A free-standing 2D crystal of TiSnTeSSe2 was studied in r2SCAN, where its EA equals 5.6 eV.